{"formula": "Ti4AlC2S", "sg": "P-6m2", "case": "neutral Al vacancy, 32-atom cell, from the pure elements", "xc": "DFT-r2SCAN", "formation energy E_f [eV]": 3.0}
{"formula": "Zr8SeS3", "sg": "Imm2", "xc": "DFT-PBEsol", "remark": "doubtful: the average over energy may be far from the value at the Fermi level itself, and can even change the other way", "DOS near E_F (about ±0.4 eV) [states/eV per atom]": 0.605}